Simulation summary

* Y2O3(111) (bixbyite, Ia-3, clean surface), etch step *OH + *OH → *O + H2O(g) (H2O forming from OH and a neighbouring OH; once the site has reacted with 2 HBr), in-plane cell area of 1.94 nm²: rev-vdW-DF2//r2SCAN+rVV10 (remark: not checked against measurements; a better way to the gas may need less; the initial surface may have a lower form; the saddle may be that of another motion) overall barrier (largest rise from any state to a later one, desorption included) 3.28 eV
* reaction Ru(C2H5)Cp(CO)2* → Ru(cyclo[CCHCHCHCH])(C2H5)(CO)2* + H* on Ru(10-15) precovered with 8.9 CO per nm², A = 1.69 nm²: r2SCAN+rVV10//rev-vdW-DF2 (remark: the same calculation in rev-vdW-DF2 missed its lab check on clean surfaces' barriers; the barrier may be far too high, as the path may not begin at the reactant's lowest pose; it binds differently on the clean surface) energy of the transition state less that on the clean surface, both relative to the gas 1.66 eV
* elementary step *CH3OH → *CH3O + *H on tetragonal-phase MoSi2(110) with mixed Mo/Si termination: optB88-vdW//rev-vdW-DF2 (remark: the same calculation in rev-vdW-DF2 missed its lab check) activation barrier from the adsorbed reactant 0.96 eV, energy of the transition state relative to the gas-phase reactant 0.06 eV
* hydroxylated monoclinic HfO2(001), with 7.6 bridging OH per nm², surface Hf atom (bonded to 6 O, and to F of the adsorbate; 1.1 Å below the adsorbate-free surface's top heavy atom) beside intact adsorbed HF, coverage 0.95 per nm²: HSE06 ΔSCF on r2SCAN+rVV10 geometries (remark: its lab check passed, but had no case like this; at best metastable, as a reacted form is lower; less sure for a transition metal in a compound) core-level Hf 4f7/2 binding-energy shift (relative to the substrate's own line) 0.24 eV
* the gas-phase insertion MoBr4 + SiCl2 → Mo(SiBrCl2)Br3: PW6B95-D3(BJ)//ωB97X-D3(BJ) (remark: the same calculation in ωB97M-V missed its lab check on transition metals' reaction enthalpies) reaction enthalpy at 298 K -145.3 kJ/mol
* V_O near the amorphous-Al2O3/ZnO(11-20) interface, 5.3 Å inside amorphous Al2O3 from interface 2, site coordinated by 3 Al, Fermi level at the valence band maximum of ZnO, relative to O2 molecules: HISS (remark: one site in one model; a nearby site is lower; a lower state of another sort isn't counted; not converged with the cell's size; a lower structure may be missing; not checked against measurements) formation energy (charge +2) -1.52 eV
* Ga_Si near the interface of an a-SiO2 layer on a-InGaZnO4 (model #2), distance to interface 1 = 0.6 Å, in a-SiO2, O coordination number 4: TASK (remark: one site in one model; shallow levels aren't counted) stable charge across the gap of amorphous InGaZnO4 -1 e
* a-InZnO (In:Zn = 1:3), O atom (bonded to 1 In and 3 Zn; 2.82 Å from the defect) at an O vacancy (charge 0; the missing O was bonded to 2 In and 2 Zn; nearest metals In at 1.5 Å, In at 2.0 Å, Zn at 2.5 Å, Zn at 2.9 Å and Zn at 3.0 Å): LAK on r2SCAN geometries (remark: such values missed their lab check; a learned potential made the glass; includes a lasting rearrangement of the glass; the sign means little, as η is near 1) quadrupole coupling C_Q of ¹⁷O 2.75 MHz
* the reaction chd* → cyclo[CH2CHCHCHCHCH]* + H* on Ir(111) precovered with 5.8 CO per nm², 1.03 nm² cell, chd: 1,3-cyclohexadiene: RPBE//rev-vdW-DF2 (remark: the layer rearranges into a higher form than its reference, and a lower one may exist; the reactant is unbound in this method, so this means little) activation barrier from the adsorbed reactant 0.74 eV
* β-Si3N4(0001) with 6.0 NH2 and 6.0 NH per nm², band of the symmetric C-H stretch of CH3 bonded to O (2 modes per cell) at the reacting site after the step N-H* + SiPh(OMe)3 → N-SiPh(OMe)2* + MeOH, 1.5 nm² cell: r2SCAN+rVV10 (remark: such values missed their lab check in r2SCAN+rVV10; the product may have lower forms) harmonic wavenumber of the band's lowest mode 2979 cm-1, harmonic wavenumber of the band's highest mode 2988 cm-1, harmonic wavenumber (as seen by a field normal to the surface) 2987 cm-1, harmonic wavenumber (as seen by a field parallel to the surface) 2980 cm-1
* AuAl2 [Fm-3m], Mn migration by the vacancy mechanism, on Al's site, paired with a vacancy of Al, rich limits set by the pure elements or spontaneous vacancies, ignoring other compounds: optB86b-vdW on r2SCAN geometries (remark: the same calculation in r2SCAN missed its lab check; diffusion in real samples may be far faster) activation energy of diffusion with equilibrium vacancies (Au-rich) 2.00 eV, activation energy of diffusion with equilibrium vacancies (Al-rich) 2.67 eV
* •N≡Ga2Al dangling bond with an added F, near the interface of Si3N4 on polar-face Al0.25Ga0.75N, 1.1 Å into the Al0.25Ga0.75N from its (000-1) nitrogen-face interface with Si3N4 (interface 2): HSE06 (remark: one site in one model; the site was built around H, so may be tight; a lower structure may be missing; the passivant doesn't stay bonded at the defect; the defect moves or rebonds away from this site; its depth differs with its charge; not checked against measurements) passivation reaction energy (negative if exothermic) exchanging atoms with F2 molecules (Fermi level at mid-gap of Al0.25Ga0.75N) -2.10 eV, passivation reaction energy (negative if exothermic) from HF, releasing 1/2 H2 (Fermi level at mid-gap of Al0.25Ga0.75N) 0.80 eV